First-principles data

CuNi₅Te₈ (I-4m2) / PBEsol / density of states within about 0.4 eV of the Fermi level 0.616 states/eV per atom
SrMgCu₂Si₂ (P-3m1), Sn substituting for Mg (Sn_Mg), 1 in every 4 substituted / HSE06 / substitution energy 1.51 eV
Al₆C₃N₂ (R-3m), Si substituting for Al (Si_Al) (next to 1 C and 3 N), 1 in every 24 substituted / LDA (remark: doubtful) / net spin moment of the cell 0.124 μB / largest spin moment on one atom 0.018 μB
ordered WS₁.₅Te₀.₅ (C2/m), two-dimensional (2D) nanosheet, 4L / r2SCAN+SOC / electron effective mass 0.53 electron masses
TaPt₂Si₃(110) surface (Pmc2₁), 10.0 Å thick layer / r2SCAN+SOC / work function 4.91 eV
BaMgBiH(11-20) surface (P3m1), 4.8 Å thick layer / PET-OMAD-S (machine-learned potential) / surface energy 0.58 J/m²
Pt₆Al₅In₃Si (R3) / r2SCAN / transverse speed of sound in a polycrystal 2.455 km/s / elastic Debye temperature 317.0 K
Y₃Pt₂Au₃ (P31m), Zr substituting for Y (Zr_Y), 1 in every 9 substituted / optB88-vdW / substitution energy 0.81 eV
rutile-type molybdenum dioxide(110) surface, 10.4 Å thick layer / HSE06 (remark: doubtful: it includes the strain energy of another functional's geometry) / surface energy 1.59 J/m²
Sc₄InAlN₆ (P3m1), C substituting for N (C_N) (site 1 of 6), 1 in every 24 substituted / r2SCAN / lattice constant a 3.164 Å / lattice constant c 15.40 Å / mean distance from the doped site to its 6 nearest neighbours 2.264 Å / change in volume per atom 0.515 %
Mg₃IrCu (Cmcm) / PET-OMat-S (machine-learned potential) / bulk modulus 73 GPa
V₃CoNi₂(101) surface (P4/mmm), 9.8 Å thick layer / HSE06 / work function 4.32 eV